Simulation summary

Calculations on the (100) face of Ca2AsH (P4/nmm, #129) (6.5 Å thick film) with GW (G₀W₀@r2SCAN) yield a calculated E_g^dir of 3.004 eV.